Calculated properties

compound; space group; functional; net magnetization [Bohr magnetons per atom]
FeAg24Sn7; Imm2; r²SCAN; 0.11
LuGa3Nb12O36; Cm; r2SCANh; 0.00
ordered Cd0.2Zn0.8S; I-4; r2SCAN+rVV10; 0.00
Sr15Cu8MgIr8O48; P1; r2SCAN+U; 0.05